Compound  Space group  System  Method  Intragrain lattice thermal conductivity along a for a grain size of 100 nm [W m⁻¹ K⁻¹]  κ$_L$ along b in a single 100 nm grain [W m⁻¹ K⁻¹]  Phonon thermal conductivity in the c direction inside one 100 nm grain [W m⁻¹ K⁻¹]
CrMoSe$_2$S$_2$  P$\bar{6}$m2, No. 187  at T = 600 K  r²SCAN+rVV10  18  18  0.38
Cl2FTb  C2/c, No. 15  at 300 K  r2SCAN meta-GGA  2.1  1.6  2.4